DFT results

monoclinic hafnium oxide (P2₁/c, No. 14), H interstitial defect (Hᵢ), charge state +1
functional: PBEsol
distance from H to Hf (the nearest Hf): 2.33 Å
stretching force constant between H and Hf (the nearest Hf): 2.7 eV/Å²
distance from H to O (the 4th nearest O): 2.44 Å
stretching force constant between H and O (the 4th nearest O): -0.6 eV/Å²